According to DFT (r2SCAN), tetragonal Co3ZnS4 in P-4m2 has a bulk modulus of 73 GPa.

At the DFT (r2SCAN) level, triclinic Pd3ZnO7 in P-1 shows a bulk modulus of 107 GPa.

At the r2SCAN+rVV10 level, orthorhombic In2PbS4 in Pnma shows a bulk modulus of 69 GPa.

According to DFT (r2SCAN), tetragonal MoV4C4 in I4/m has a bulk modulus of 257 GPa.

According to DFT (r2SCAN), trigonal YTb5N4 in P-3m1 has a bulk modulus of 100 GPa.

According to DFT (r2SCAN), monoclinic Sn7BaS8 in Cm has a bulk modulus of 29 GPa.

According to r2SCAN+rVV10, rhombohedral ordered Rb0.75Li0.25Br in R-3c has a bulk modulus of 16 GPa.

At the DFT (r2SCAN) level, tetragonal ZnNaP in P4/nmm shows a bulk modulus of 49 GPa.

According to DFT (r2SCAN), orthorhombic AlGaMgO4 in Imma has a bulk modulus of 204 GPa.

According to r2SCAN+rVV10, trigonal AlScCO in P3m1 has a bulk modulus of 187 GPa.

At the DFT (r2SCAN) level, rhombohedral AlGa4Ni8Mn2Si in R-3m shows a bulk modulus of 169 GPa.

According to DFT (r2SCAN), Fe7Ni8Ga in I4/mmm has a bulk modulus of 190 GPa.